Computed values

Calculations on Sc2InN3 in C2/m (+0.75% uniaxial strain along [001]) with LDA yield a theoretical smallest direct gap of 1.202 eV.